| compound | functional | ΔE vs. initial structure [eV] |
|---|---|---|
| Si: silicon with 2 B and 1 Pt added, and 1 Si removed, in charge state −2, structure b0d39d | r2SCAN | -0.10 |